Calculated properties

Crystal & Symmetry & Case & Theory & Remark & Result \\
\hline
cubic PdAl$_{2}$ & Fm$\bar{3}$m, cubic & spin-orbit: if heavy & r2SCAN & - & r2SCAN logarithmically averaged phonon energy ħω_log, with the spin-orbit coupling correction if any 17.8 meV; intrinsic London penetration depth from r²SCAN, with any correction for spin-orbit coupling 27 nm; ξ$_{0}$ (clean limit, r2SCAN + any SOC correction) 2788 nm; λ⟨ω²⟩ (r2SCAN, with any SOC correction) 239 meV² \\
orthorhombic K$_{2}$CdSiO$_{4}$ & Pca2$_{1}$, orthorhombic & - & r2SCAN+rVV10 & - & density 3.80 g/cm³; cohesive energy 4.68 eV per atom \\
D011 NiAl$_{3}$ & - & - & r2SCAN & - & ratio of the second-largest to the largest principal plasma energy 0.88; solar absorptance α$_{s}$ (flat surface) 36 %; T$_{vis}$ (daylight, 10 nm thick film) 16 %; −Re(ε)/Im(ε) at a wavelength of 350 nm 0.55; power reflection coefficient at 350 nm 63 %; difference in reflectivity between polarization directions at a wavelength of 350 nm 3 points \\
Lu2GeI2 & R-3m & temperature: 300 & r2SCAN+D4 & - & lattice contribution to the thermal conductivity at 300 K, maximized over direction (Boltzmann equation, r2SCAN functional) 6.98 W/mK; κ$_{L}$ (avg., isotopically pure, 300 K, r2SCAN-BTE) 4.89 W/mK; four-phonon scattering fraction for heat-carrying modes at 300 K from the Boltzmann transport equation with r2SCAN 8.8 %; κ-weighted median phonon MFP (r2SCAN, BTE, 300 K) 33.5 nm; lattice thermal conductivity κ$_{a}$ at 300 K from r2SCAN BTE calculations 6.98 W/mK; lattice thermal conductivity along the b axis at 300 K (BTE, r2SCAN) 6.98 W/mK \\
tetragonal Ta$_{7}$Mo$_{2}$Ga$_{3}$(213) surface & P4$_{2}$/mmc, tetragonal & - & r2SCAN & - & work function Φ 4.07 eV \\
monoclinic Cu$_{2}$HgSiTe$_{2}$S$_{2}$ & C2, monoclinic & - & r2SCAN & - & E$_{form}$ -0.29 eV per atom \\
BiTe4I & P3m1 & - & r2SCAN & without LO-TO splitting & highest phonon wavenumber at q = 0 (without LO–TO splitting) 174 cm-1 \\
3R-MoSe$_{2}$ & R3m, rhombohedral & - & r2SCAN+rVV10 with the gap of HSE06, with independent particles & - & optical constant k of the film at 365 nm 2.25; film RI at 365 nm 3.63 \\